## Fe-Co-Ga compound Fe4CoGa2 (space group R-3m), (10-17) face
r²SCAN results
electron work function: 4.66 eV

## As2 Hf2 Si2 Zn1(001) (space group P-4m2)
PBEsol results
surface energy γ: 1.05 J m-2

## Os-Pt compound OsPt2 (space group P-3m1)
optB86b-vdW results
volume per atom: 14.9 Å³/atom

## Li-Pt-Ga compound LiPtGa (space group P63/mmc)
r²SCAN results
volume per atom: 14.5 Å³/atom

## Ta-Cu-Zn compound Ta2CuZn3 (space group P63/mmc), (10-13) face
r²SCAN results
surface energy γ: 2.22 J m-2

## SiC (space group Pbca)
a fit to the RPA's screening (on r2SCAN's bands) results
range-separation parameter μ: 1.42 Å⁻¹

## As2 Mo5 Si1 (space group I4/mcm)
r²SCAN results
crystallographic density Dx: 9.26 g/cm³
E_coh: 4.98 eV atom⁻¹
total DOS at the Fermi energy: 0.987 per eV per atom

## CsMo3O8 (space group P-3m1)
r2SCAN+U results
theoretical Eg: 2.45 eV